RbNaHgCl4 (P21); r2SCAN+rVV10; volume 28 Å³/atom
Na2Fe2O5 (P4/nmm); r2SCAN; volume 12 Å³/atom